Ga on As's site in CuAu-I ordered InGaAs2 [P-4m2] (an ordered alloy, in its lowest form at each charge) was studied in r2SCAN (remark: one charge would lose its carrier to a band; not checked against measurements), where its transition level above valence band (0/-1) equals 0.35 eV, its pressure coefficient of the transition level's height above the valence band (0/-1) equals 11 meV/GPa and its pressure coefficient of the transition level's depth below the conduction band (0/-1) equals 85 meV/GPa. Within PBEsol on HSE06 geometries, a Fe substitutional on Zr (Fe_Zr) in baddeleyite (ZrO₂) (charge 0, spin 2, about C1 symmetry, nucleus: O with 1 Fe at 1.88 Å and 2 Zr at 2.10 Å, 1.88 Å from the atom with the most spin) (remark: the ground state is unsure) is found to have an isotropic ¹⁷O hyperfine coupling a of -4.04 MHz, an axial ¹⁷O hyperfine coupling b (A∥ = a + 2b) of 1.94 MHz, a quadrupole coupling eQVzz/h of ¹⁷O of -4.45 MHz and a net spin on the atom (in its Voronoi cell) of 0.062 electrons. An O atom (bonded to 3 Ga; 3.09 Å from the defect) at an O vacancy (charge +2; the missing O was bonded to 2 In and 1 Zn; nearest metals In at 2.2 Å, Zn at 2.5 Å, Ga at 2.9 Å, In at 3.4 Å and Zn at 3.5 Å) in amorphous InGaZnO4 (cooled at 3 K/ps) was studied in r2SCAN (remark: such values missed their lab check; a learned potential made the glass), where its quadrupole coupling C_Q of ¹⁷O equals 6.01 MHz and its field-gradient asymmetry η equals 0.48. a Si dangling bond (three Si back bonds) near the interface of HfO₂/SiO₂/Si(001) (0.4 Å into the Si from interface 1, the upper (001) face of Si against SiO2, total charge +1, reaction: Si-H + H on an anion → bare Si + H2) was studied in r2SCAN + harmonic transition-state theory (remark: one path at one site in one model; the products have a lower arrangement; only H's modes are counted; no tunnelling; the same calculation in HSE06 missed its lab check), where its kinetic isotope effect on the reverse rate, hydrogen over deuterium (at 125 °C) equals 2.7 and its kinetic isotope effect on the reverse rate, hydrogen over deuterium (at 400 °C) equals 2.3. Within DD-r2SCAN, a pair made of Sb on a lattice site and the vacancy (Sb_Si–Vac_Si) in Si-I (M_tot = 1 μ_B at q = 0, M_tot = 0 μ_B at q = -1, metastable state at q = 0) (remark: the spin is unsure; may be a broken-symmetry spin state; it has rearranged away from the named sites; a lower electronic state was found; other motions may carry the capture; the carrier moves to other atoms on the way, and a lower barrier may exist; a real capture probably passes through an excited state; one vibration describes it poorly; such barriers missed their lab check, and real ones can be far lower) is found to have a Marcus capture barrier (hole capture at charge -1) of 0.11 eV. Within r2SCAN+rVV10, the etch step *OH + *OH → *O + H2O(g) (H2O forming from OH and a neighbouring OH; once the site has reacted with 2 HBr) on amorphous HfO₂ with an unpassivated surface (surface unit cell of 1.19 nm²) (remark: not checked against measurements; one patch of a glass that a learned potential made; the initial surface may have a lower form) is found to have a reaction energy (to the separated products) of 1.77 eV and a reaction energy (to the adsorbed products, before desorption) of 0.58 eV. The reaction Cl* + H* → HCl(g) (recombinative desorption) at the two atoms of one dimer (Si-Cl and Si-H) on Si(001)-(2×1) with H on the surrounding sites and one C atom in the nearest non-bonded equivalent top-layer site (surface cell area 2.36 nm²) was studied in transition-state theory on rev-vdW-DF2//r2SCAN+rVV10 (remark: r2SCAN+rVV10 missed its lab check on barriers; the products lie above the transition state; the saddle may be that of another motion), where its log10 of the rate constant of crossing the barrier in s⁻¹ (400 °C) equals -5.0, its log10 of the rate constant of crossing the barrier in s⁻¹ (600 °C) equals -0.7, its log10 of the rate constant of crossing the barrier in s⁻¹ (800 °C) equals 2.1 and its log10 of the rate constant of crossing the barrier in s⁻¹ (1000 °C) equals 3.9. gaseous AlH2(NH3) (name: amminedihydridoaluminium) was studied in B2GP-PLYP-D3(BJ)//ωB97X-D3(BJ) (remark: not checked against measurements), where its vertical ionization energy equals 6.37 eV, its adiabatic ionization energy equals 5.45 eV, its adiabatic electron affinity (the anion is in loosely held pieces) equals 0.19 eV and its anion vertical detachment energy (the anion is in loosely held pieces) equals 1.42 eV. A C atom (bonded to H and 2 C, and to Rh of the surface; C-C 1.47 to 1.50 Å, C-surface Rh 2.09 Å) of intact adsorbed Ru(EtCp)2 on bare Rh(111) surface (at a coverage of 1.01/nm²) was studied in PBEsol ΔSCF on r2SCAN+rVV10 geometries (remark: its lab check passed, but had no case like this; partly dissociated, with a bond stretched by over 18%), where its core-level C 1s binding energy (from the Fermi level, calibrated to one measured line) equals 283.76 eV. A C atom (bonded to 3 Si at 1.78 to 1.79 Å; 0.0 Å from the defect's centre; 0.2 Å into the 4H-SiC from the interface) at a C dangling bond (backed by three Si) (charge -1; 0.2 Å into the 4H-SiC from the interface) in a stack of SiO₂ on a 4H-SiC(1-100) substrate was studied in HSE06 ΔSCF (remark: atoms' shifts narrowly missed their lab check; one small model of the interface), where its core-level C 1s binding-energy shift (relative to the mean line inside the 4H-SiC without the defect) equals -2.31 eV. a pair of neutral Ca and Co atoms in vacuum (lowest state found, E_int/V_nn, with V_nn the nuclear repulsion energy) was studied in scalar-relativistic r2SCAN (remark: not checked against measurements; r2SCAN's free Co atom has a configuration that isn't the lowest in CCSD(T)), where its screening function (1.4 Å apart) equals 0.000979, its screening function (1.5 Å apart) equals 0.000490, its screening function (1.6 Å apart) equals 0.000221, its screening function (1.8 Å apart) equals -9.83e-05 and its screening function (2 Å apart) equals -0.000259. a shorted PbTiO₃-based FeCAP (P4mm phase, (001) orientation) with Pt(001) electrodes (17 cation planes thick, ending in PbO, fcc Pt strained to fit the film, abrupt single-domain model, with Ca in place of all the outermost cations at its top interface, polarized toward the top interface) was studied in r2SCAN+rVV10 (remark: the same calculation in HSE06 missed its lab check; carriers spilled into the film in r2SCAN+rVV10, so barriers and fields reflect a pinned band edge, not the interface), where its electron barrier (interface that the polarization points away from) equals 1.05 eV, its electron barrier (interface that the polarization points toward) equals -0.37 eV, its hole barrier (interface that the polarization points away from) equals 0.90 eV and its hole barrier (interface that the polarization points toward) equals 2.32 eV. Within r2SCAN-D4/SMD//B3LYP-D4 with no outer waters, the aqueous conversion of [TiO(C3H2O4)(OH)2]²⁻ (distorted square pyramidal, singlet, ligand bound by 2 carboxyl O) to [Ti(C3H2O4)(OH)4]²⁻ (trigonal bipyramidal, singlet, ligand bound by 1 carboxyl O) (balanced by liquid water; ligand, in any protonation state: malonate) (remark: not checked against measurements) is found to have a standard Gibbs energy change at 25 °C of 14.0 kJ/mol. H2S adsorbed on bare θ-TaN(0001), ending in Ta (coverage 1.12 per nm², intact) was studied in RPA@PBEsol//r2SCAN+rVV10 (remark: not checked against measurements; the surface is metastable, as it has a lower form; at best metastable, as a reacted form is lower in r2SCAN+rVV10), where its adsorption energy (negative if bound) equals -1.40 eV. The reaction ZrCl2* + F* + SiCl4(g) → ZrCl3* + SiFCl3(g) at a top Zr atom (originally bonded to 6 F) on amorphous form of ZrF₄ (surface unit cell of 1.39 nm²) was studied in RPBE//r2SCAN+rVV10 (remark: not checked against measurements; a state may be metastable; one site of one small amorphous model), where its reaction energy of the ligand's uptake equals 0.69 eV. the reaction Sc(CH3C(O)CHC(CH2)O)(acac)2* → Sc(acac)2* + CH3C(O)CHC(CH2)O* on Al/Sc-terminated Al3Sc(111) (acac: acetylacetonate) was studied in RPBE//rev-vdW-DF2 (remark: the top lies below the separated reactants or products), where its activation barrier from the adsorbed reactant equals -0.12 eV. Within B3LYP-D4/C-PCM, the third intermediate in the aqueous cleavage of the Si-O bond of Si(OH)F2-OSiH3 (a cluster model of SiO2) by F⁻ (6 further explicit waters, etchant at 1 mol/L, associative path; at this point: adduct) is found to have a Si-O distance (bond to the leaving group) of 1.806 Å. gaseous RhCp(thf) (name: (cyclopentadienyl)(tetrahydrofuran)rhodium) was studied in r2SCAN-D4//ωB97X-D3(BJ) (remark: not checked against measurements), where its vertical ionization energy equals 5.93 eV and its adiabatic ionization energy equals 5.49 eV. The etch step *Mo + *O → MoO(g) (the Mo is an adatom, and takes O from the terrace) on Mo(110) with 0.9 O per nm² on its terrace (1.12 nm² cell) was studied in r2SCAN+rVV10 (remark: the open-shell product is less sure), where its zero-point correction to the reaction energy (to the separated products) equals -0.05 eV. Within LDA, wurtzite GaN alloyed with Mg and Ti at 8.33% and 8.33% of the cation sites, respectively (stress-free, one Ga₄₀Mg₄Ti₄N₄₈ SQS, homogeneous ferroelectric reversal along the path through the layered-hexagonal nonpolar reference) (remark: not checked against measurements) is found to have a switching barrier of 341.2 meV per formula unit, an energy of the reversed state relative to the start, with the dopants left in place of 3.0 meV per formula unit and a spontaneous polarization (half the charge switched along c) of 133.2 μC/cm². Within LC-ωPBE-D3(BJ)/SMD//B3LYP-D4, the wet-etch step in which aqueous F⁻ breaks the Ge-O bond of GeF₃-OSiH₃ (cluster model for SiGe oxide) (3 extra explicit H2O, [etchant] = 1 M, associative pathway) (remark: this method missed its lab check; no saddle was found, so a constrained structure stands in for it; in ωB97M-V/SMD it lies below a neighboring minimum, so is no barrier from that side) is found to have a Gibbs energy of the first transition state relative to the separated reactants (Ge-O forms and H transfer, 25 °C) of 41.9 kJ/mol. gaseous AsMe2(iBu) was studied in PBE0-D3(BJ), where its shortest As-C distance (centre to ligand) equals 1.964 Å, its longest As-C distance (centre to ligand) equals 1.974 Å, its intrinsic atomic orbital charge on the central As equals 0.54 e and its Bader charge on the central As equals 0.89 e. An In atom (bonded to 5 O; to 6 O without the defect; 2.96 Å from the defect) at an O vacancy holding one H (charge +1; as H on metal; the missing O was bonded to 4 In; nearest metals In at 2.0 Å, In at 2.2 Å, In at 2.8 Å, In at 3.0 Å and In at 3.6 Å) in amorphous ternary oxide containing indium and zinc in a mole ratio of 5 to 1 was studied in r2SCAN (remark: such values missed their lab check, which had only other elements; a learned potential made the glass; the sign means little, as η is near 1), where its quadrupole coupling C_Q of ¹¹⁵In equals 373 MHz and its field-gradient asymmetry η equals 0.94. the gas-phase reaction Mo(PhMe)2 → Mo(PhMe) + PhMe was studied in ωB97M(2)//PBE0-D3(BJ) (remark: not checked against measurements), where its reaction enthalpy at 298 K equals 388.2 kJ/mol.